Calculated properties

With MACE-MPA-0 (machine-learned potential), we obtain for ZnCaBaSe<sub>3</sub> (Cm, monoclinic) a Hill-averaged shear modulus G<sub>H</sub> of 13.69 GPa, an E<sub>VRH</sub> of 35.31 GPa, a Γ-point frequency of the computational cell's topmost phonon branch of 222.0 cm⁻¹, a ΔE relative to the Cmcm configuration of 83.82 meV per atom, a VRH Poisson's ratio of 0.290 and a polycrystalline longitudinal elastic wave velocity v<sub>l</sub> of 3.191 km s⁻¹.
Calculations on Sn<sub>4</sub>Pt (P3<sub>1</sub>21, trigonal) with PET-OMat-S (machine-learned potential) yield a formation energy per atom of -0.3 eV atom⁻¹.
With SCAN+rVV10, we obtain for RuNb<sub>5</sub> (P4/mmm, tetragonal) (biaxial ε<sub>∥</sub> = -2%, (001) plane) a D(E) averaged from about 0.2 eV below to about 0.2 eV above E<sub>F</sub> of 0.703 states/eV per atom.
Calculations on SiI<sub>3</sub>F (Pnma, orthorhombic) (at a pressure of 4.5 GPa) with r2SCAN+D3(BJ) (remark: doubtful) yield an average electron effective mass of 0.73 m_e.